hybrid DFT (HSE06) predicts that a film with its surfaces parallel to the (010) planes of Co2 La1 Zn5 (about 7 Å thick (on the ordered crystal's own axes), with Ag for the outermost Zn) (remark: doubtful) has an average DOS within approximately ±0.2 eV of the Fermi level of 0.424 states/eV per atom.
PET-OMat-S (machine-learned potential) gives SnGe2Si2 in P1 a modulus of rigidity (Hill average) of 40.74 GPa, an aggregate Young's modulus Y (VRH) of 99.71 GPa, a maximum zone-centre phonon frequency ω_max of the modelled cell of 426.3 1/cm, a mixing energy relative to Ge₃Si₂ and Sn₃Si₂ in the Imm2 structure of 20.35 meV atom⁻¹, a polycrystalline Poisson's ratio ν (Hill average) of 0.224 and a Vickers hardness (empirical model) of 6.152 GPa.
hybrid DFT (HSE06) gives neutral antisite Al on the Sb sublattice (AlSb) (site 2 of 5) in Al5 As2 Ga2 Sb5 in R3m, #160 (42-atom cell) (remark: doubtful: the moment doesn't fit the electron count, so bands are partly filled on this k-mesh) a calculated energy separation between the highest filled and lowest empty states of 0.000 eV, a total magnetization of the cell of 1 μ_B and a maximum spin magnetic moment on a single atom of 0.126 μ_B.
DFT (r2SCAN) predicts that Ga2 Ti1 Zr2(101) surface in P4/mbm, #127 (8.3 Å film) (remark: doubtful) has a surface formation energy of 2.1 J/m2.
r2SCAN+D3(BJ)+SOC gives Cs1 I5 Rb4(100) surface in Immm, #71 (7.8 Å film) (remark: doubtful: it includes the strain energy of another functional's geometry) a surface formation energy of 0.2 J/m2.
DFT-PBEsol predicts that In1 La1 Pd1 Pt1 in P6̄m2, #187 has an average DOS within approximately ±0.4 eV of the Fermi level of 0.484 states/eV per atom.
hybrid DFT (HSE06) predicts that a neutral vacancy on the Te sublattice (VTe) (site 2 of 3) in Mo2 S5 Te3 W2 in P3m1, #156 (48-atom cell) has a calculated energy separation between the highest filled and lowest empty states of 0.192 eV, a total magnetization of the cell of 0.000 μ_B and a maximum spin magnetic moment on a single atom of 0.000 μ_B.
vdW-DF gives Al1 Pd2 Sr1(010) surface in Pmmn, #59 (13.7 Å film) (remark: doubtful: it includes the strain energy of another functional's geometry) a surface formation energy of 1.0 J/m2.